According to r2SCAN+rVV10, C12H28Cl2CuN4O10 (P-1) has a 2p orbital population per N atom (occupied states) of 4.1, a centre of gravity of the occupied N 2p states with respect to the top of the valence band of -6.14 eV, a 1s orbital population per H atom (occupied states) of 0.6, a centre of gravity of the occupied H 1s states with respect to the top of the valence band of -5.90 eV, a 3d orbital population per Cu atom (occupied states) of 9.4 and a centre of gravity of the occupied Cu 3d states with respect to the top of the valence band of -2.59 eV.

According to r2SCAN+rVV10, the Sr-Pt-Au-Bi compound SrPtAuBi2 (P2_1/m, No. 11) has a 5d orbital population per Pt atom (occupied states) of 9.2, an occupied Pt 5d band center relative to the Fermi level of -3.13 eV, a 5d orbital population per Au atom (occupied states) of 9.7, an occupied Au 5d band center relative to the Fermi level of -4.78 eV, a 6s orbital population per Bi atom (occupied states) of 1.9 and an occupied Bi 6s band center relative to the Fermi level of -11.22 eV.

According to r2SCAN+rVV10, the lanthanum gold nitride La3AuN (Cmcm, No. 63) has a 2p orbital population per N atom (occupied states) of 3.9 and an occupied N 2p band center relative to the Fermi level of -3.01 eV.

According to r2SCAN meta-GGA, the Pt-Ga compound Pt7Ga3 (C2/m, No. 12) has a 5d orbital population per Pt atom (occupied states) of 9.0, an occupied Pt 5d band center relative to the Fermi level of -3.38 eV, a 4s orbital population per Ga atom (occupied states) of 1.2, an occupied Ga 4s band center relative to the Fermi level of -7.68 eV, a 4p orbital population per Ga atom (occupied states) of 2.2 and an occupied Ga 4p band center relative to the Fermi level of -4.88 eV.

At the r2SCAN meta-GGA level, the hafnium tantalum niobium carbide HfTaNb2C4 (P2/m, No. 10) shows a 5d orbital population per Hf atom (occupied states) of 2.9, a 5d orbital population per Ta atom (occupied states) of 3.6, a 4d orbital population per Nb atom (occupied states) of 3.9, a 2p orbital population per C atom (occupied states) of 3.3 and an occupied C 2p band center relative to the Fermi level of -4.35 eV.

At the r2SCAN meta-GGA level, Mn3CAs (Cmcm, No. 63) shows a 3d orbital population per Mn atom (occupied states) of 5.6, an occupied Mn 3d band center relative to the Fermi level of -2.85 eV, a 2p orbital population per C atom (occupied states) of 3.6, an occupied C 2p band center relative to the Fermi level of -4.49 eV, a 4s orbital population per As atom (occupied states) of 1.7 and an occupied As 4s band center relative to the Fermi level of -12.17 eV.

At the r2SCAN+U+rVV10 level, the cesium copper manganese iodide Cs2CuMnI6 (I4/mmm, No. 139) shows a 5p orbital population per I atom (occupied states) of 5.5 and a centre of gravity of the occupied I 5p states with respect to the top of the valence band of -1.76 eV.

At the r2SCAN meta-GGA level, the lanthanum nickel bismuth arsenide LaNi2BiAs (P4/nmm, No. 129) shows a 4p orbital population per As atom (occupied states) of 3.6 and an occupied As 4p band center relative to the Fermi level of -3.94 eV.

At the r2SCAN+rVV10 level, ZrSeS (P2_1/m, No. 11) shows a 4d orbital population per Zr atom (occupied states) of 2.6, a 4p orbital population per Se atom (occupied states) of 4.5, a centre of gravity of the occupied Se 4p states with respect to the top of the valence band of -2.20 eV, a 3p orbital population per S atom (occupied states) of 4.6 and a centre of gravity of the occupied S 3p states with respect to the top of the valence band of -2.77 eV.

According to r2SCAN meta-GGA, the La-Cu-Ag compound LaCuAg (C2/m, No. 12) has a 4d orbital population per Ag atom (occupied states) of 9.7 and an occupied Ag 4d band center relative to the Fermi level of -5.17 eV.

At the r2SCAN+rVV10 level, Ca3AgBi2 (Pnma) shows a 4d orbital population per Ag atom (occupied states) of 9.9, a centre of gravity of the occupied Ag 4d states with respect to the top of the valence band of -5.50 eV, a 6s orbital population per Bi atom (occupied states) of 1.8, a centre of gravity of the occupied Bi 6s states with respect to the top of the valence band of -11.12 eV, a 6p orbital population per Bi atom (occupied states) of 4.7 and a centre of gravity of the occupied Bi 6p states with respect to the top of the valence band of -2.40 eV.

According to r2SCAN+U, the copper titanium oxide CuTi2O5 (C2/c, No. 15) has a 3d orbital population per Cu atom (occupied states) of 9.2, a centre of gravity of the occupied Cu 3d states with respect to the top of the valence band of -3.31 eV, a 3d orbital population per Ti atom (occupied states) of 1.9, a centre of gravity of the occupied Ti 3d states with respect to the top of the valence band of -3.62 eV, a 2p orbital population per O atom (occupied states) of 5.0 and a centre of gravity of the occupied O 2p states with respect to the top of the valence band of -2.92 eV.